Calculated properties

BaIrGeBi [P4/nmm] was studied in r2SCAN+rVV10, where its d_NN(Ir–Ge) equals 2.49 angstrom, its nearest-neighbour Bi–Bi distance equals 3.05 angstrom and its d_NN(Ba–Ge) equals 3.45 angstrom.

V3O3(PO4)2 [P21/c] was studied in r2SCAN+U, where its d_NN(P–O) equals 1.51 angstrom and its d_NN(V–O) equals 1.73 angstrom.

Within DFT (r2SCAN), CuAlF5 [Immm] is found to have a d_NN(Al–F) of 1.77 angstrom and a d_NN(Cu–F) of 1.84 angstrom.

Within r2SCAN+rVV10, C₁₂H₃₆Cl₂MoP₄ [I-42m] is found to have a d_NN(C–H) of 1.09 angstrom, a d_NN(C–P) of 1.83 angstrom and a d_NN(Mo–Cl) of 2.48 angstrom.